DFT results

rubidium copper selenide (Rb3Cu8Se6) (space group No. 12), r2SCAN-relaxed structure, b < c < a by r2SCAN + spin-orbit coupling + Boltzmann transport with a constant mean free path (remark: the same calculation in r2SCAN missed its lab check; so anisotropic that a polycrystal's value can lie far from the mean; numerically unsure, as it hardly conducts in one direction) => direction-averaged ordinary low-field Hall coefficient RH at 295 K (negative for electrons) 8.76 ×10⁻¹⁰ m³/C
La3Pd4Ge4 (space group Immm), r2SCAN structure, axes a < b < c by r2SCAN + spin-orbit coupling + Boltzmann transport with a constant mean free path (remark: the same calculation in r2SCAN missed its lab check; so anisotropic that a polycrystal's value can lie far from the mean) => low-field ordinary Hall constant at 295 K for a field applied along the a direction (positive if hole-like) 3.95 ×10⁻¹⁰ m³/C, ordinary Hall coefficient for B ∥ b and ωcτ ≪ 1 at 295 K (RH < 0 for electrons) 2.79 ×10⁻¹⁰ m³/C, low-field ordinary Hall coeff. (295 K, B ∥ c, n-type negative) -0.533 ×10⁻¹⁰ m³/C, direction-averaged ordinary low-field Hall coefficient RH at 295 K (negative for electrons) 2.07 ×10⁻¹⁰ m³/C
scandium nickel germanide (Sc9Ni5Ge8) (space group No. 71), r2SCAN-relaxed structure, a < b < c by LAK + Boltzmann transport with a constant relaxation time (remark: the same calculation in r2SCAN missed its lab check on Hall coefficients for a constant mean free path; a component's sign depends on the scattering that is assumed; may not be converged; so anisotropic that a polycrystal's value can lie far from the mean) => low-field ordinary Hall constant at 295 K for a field applied along the a direction (positive if hole-like) 7.40 ×10⁻¹⁰ m³/C, ordinary Hall coefficient for B ∥ b and ωcτ ≪ 1 at 295 K (RH < 0 for electrons) -0.119 ×10⁻¹⁰ m³/C, low-field ordinary Hall coeff. (295 K, B ∥ c, n-type negative) -0.338 ×10⁻¹⁰ m³/C, direction-averaged ordinary low-field Hall coefficient RH at 295 K (negative for electrons) 2.31 ×10⁻¹⁰ m³/C
Ca-Pd-Al compound CaPd2Al3 (space group No. 191), r2SCAN-relaxed structure by r2SCAN + spin-orbit coupling + Boltzmann transport with a constant relaxation time (remark: the same calculation in r2SCAN missed its lab check on Hall coefficients for a constant mean free path; a component's sign depends on the scattering that is assumed) => low-field ordinary Hall constant at 295 K for a field applied along the a direction (positive if hole-like) -0.465 ×10⁻¹⁰ m³/C, low-field ordinary Hall coeff. (295 K, B ∥ c, n-type negative) -4.69 ×10⁻¹⁰ m³/C, direction-averaged ordinary low-field Hall coefficient RH at 295 K (negative for electrons) -1.87 ×10⁻¹⁰ m³/C